First-principles data

Calculations on Co$_4$La$_8$Ca (C2/m) with r2SCAN yield a magnetic moment of 0.00 Bohr magnetons per atom. Calculations on CuCr4VSe8 (F-43m) with r2SCAN yield a magnetic moment of 1.00 Bohr magnetons per atom.